Simulation summary

## SnPb4Te5 in R-3m, no. 166
DFT (r2SCAN) results
enthalpy of formation: -0.5 eV/atom

## K2TaNbO6 in I4mm
DFT (LDA) results
enthalpy of formation: -2.9 eV/atom

## Cu2Co in I4/mmm, no. 139
DFT (r2SCAN) results
remark: doubtful: it includes the strain energy of another functional's geometry
enthalpy of formation: 0.1 eV/atom

## ordered W0.5Mo0.5Al5 in P312, no. 149
PET-MAD-S 1.6 (machine-learned potential) results
enthalpy of formation: -0.2 eV/atom

## Ni3Cu3Se5S in P3m1, no. 156
DFT (PBE) results
remark: doubtful: it includes the strain energy of another functional's geometry
enthalpy of formation: -0.1 eV/atom

## 1T-chromium ditelluride
rev-vdW-DF2 results
enthalpy of formation: -0.2 eV/atom

## Zn6Eu3As4P2 in C2/m, no. 12
DFT (r2SCAN) results
remark: doubtful: it includes the strain energy of another functional's geometry
enthalpy of formation: -0.8 eV/atom

## Ru4NbTaSc2Si4 in Pm, no. 6
DFT (r2SCAN) results
enthalpy of formation: -0.8 eV/atom

## ordered MoSe1.5Te0.5 in Cm, no. 8
DFT (PBE) results
remark: doubtful: it includes the strain energy of another functional's geometry
enthalpy of formation: -0.5 eV/atom

## Nb5S8 in C2/m, no. 12, two-dimensional (2D) nanosheet, layer count 1
DFT (LDA) results
remark: doubtful: it includes the strain energy of another functional's geometry
enthalpy of formation: -1.4 eV/atom

## ordered SiSe1.5S0.5 in P1, no. 1
PET-MAD-S 1.6+D3(BJ) (machine-learned potential) results
enthalpy of formation: -0.6 eV/atom

## 1T-PtSe2 in P-3m1
optB88-vdW results
remark: doubtful: it includes the strain energy of another functional's geometry
enthalpy of formation: -0.3 eV/atom